We ran harmonic phonons in HSE06 (as a correction to r2SCAN's) on Ba3Ti2O7 (I4/mmm, #139) (element: Ti) and found that its lowest optical phonon at Γ (negative if imaginary) by HSE06 is -178 cm⁻¹, its highest phonon at Γ without the LO shift by HSE06 is 622 cm⁻¹, its lowest phonon among the waves that double the cell (negative if imaginary) by HSE06 is -179 cm⁻¹, its most imaginary phonon (negative, or 0 if there is none) by HSE06 is -179 cm⁻¹ and its top of the phonon spectrum by HSE06 is 751 cm⁻¹.

We ran harmonic phonons in HSE06 (as a correction to r2SCAN's) on RbSF5 (Pnma, #62) (remark: relaxed again to an a axis 7% longer than its try's) and found that its lowest optical phonon at Γ (negative if imaginary) by HSE06 is 27 cm⁻¹, its highest phonon at Γ without the LO shift by HSE06 is 823 cm⁻¹, its lowest phonon among the waves that double the cell (negative if imaginary) by HSE06 is 17.7 cm⁻¹, its most imaginary phonon (negative, or 0 if there is none) by HSE06 is 0 cm⁻¹, its top of the phonon spectrum by HSE06 is 823 cm⁻¹ and its mean phonon frequency by HSE06 is 285 cm⁻¹.

When Ba2Bi2O5 (P21/c, #14) is calculated with harmonic phonons in HSE06 (as a correction to r2SCAN's), the lowest optical phonon at Γ (negative if imaginary) by HSE06 is 41 cm⁻¹, the highest phonon at Γ without the LO shift by HSE06 is 606 cm⁻¹, the lowest phonon among the waves that double the cell (negative if imaginary) by HSE06 is 25 cm⁻¹, the most imaginary phonon (negative, or 0 if there is none) by HSE06 is 0 cm⁻¹, the top of the phonon spectrum by HSE06 is 630 cm⁻¹ and the mean phonon frequency by HSE06 is 227 cm⁻¹.

We ran harmonic phonons in HSE06 (as a correction to r2SCAN's) on Li5NbO5 (C2/m) (element: Li) and found that its lowest optical phonon at Γ (negative if imaginary) by HSE06 is 76 cm⁻¹, its highest phonon at Γ without the LO shift by HSE06 is 771 cm⁻¹, its lowest phonon among the waves that double the cell (negative if imaginary) by HSE06 is 46 cm⁻¹ and its top of the phonon spectrum by HSE06 is 805 cm⁻¹.

When MgPtO3 (R-3, #148) (element: O) is calculated with harmonic phonons in HSE06 (as a correction to r2SCAN's), the lowest optical phonon at Γ (negative if imaginary) by HSE06 is 191 cm⁻¹, the highest phonon at Γ without the LO shift by HSE06 is 701 cm⁻¹, the lowest phonon among the waves that double the cell (negative if imaginary) by HSE06 is 78 cm⁻¹, the most imaginary phonon (negative, or 0 if there is none) by HSE06 is 0 cm⁻¹, the top of the phonon spectrum by HSE06 is 711 cm⁻¹ and the mean phonon frequency by HSE06 is 413 cm⁻¹.

We ran harmonic phonons in HSE06 (as a correction to r2SCAN's) on Ti2SnO6 (P42/mnm, #136) (element: Ti) and found that its lowest optical phonon at Γ (negative if imaginary) by HSE06 is -65 cm⁻¹, its highest phonon at Γ without the LO shift by HSE06 is 810 cm⁻¹, its lowest phonon among the waves that double the cell (negative if imaginary) by HSE06 is -68 cm⁻¹, its most imaginary phonon (negative, or 0 if there is none) by HSE06 is -68 cm⁻¹ and its top of the phonon spectrum by HSE06 is 814 cm⁻¹.

When Ca2GeVO6 (P21/c, #14) (element: Ge) is calculated with harmonic phonons in HSE06 (with PBEsol+U's Born charges), the lowest optical phonon at Γ (negative if imaginary) by HSE06 is 124 cm⁻¹, the highest phonon at Γ without the LO shift by HSE06 is 830 cm⁻¹, the lowest phonon among the waves that double the cell (negative if imaginary) by HSE06 is 91 cm⁻¹, the most imaginary phonon (negative, or 0 if there is none) by HSE06 is 0 cm⁻¹, the top of the phonon spectrum by HSE06 is 830 cm⁻¹ and the mean phonon frequency by HSE06 is 362 cm⁻¹.

We ran harmonic phonons in HSE06 (with PBEsol+U's Born charges) on CuMg3O4 (I4/mcm, #140) (element: O) and found that its lowest optical phonon at Γ (negative if imaginary) by HSE06 is 173 cm⁻¹, its highest phonon at Γ without the LO shift by HSE06 is 598 cm⁻¹, its lowest phonon among the waves that double the cell (negative if imaginary) by HSE06 is 143 cm⁻¹, its most imaginary phonon (negative, or 0 if there is none) by HSE06 is 0 cm⁻¹, its top of the phonon spectrum by HSE06 is 644 cm⁻¹ and its mean phonon frequency by HSE06 is 370 cm⁻¹.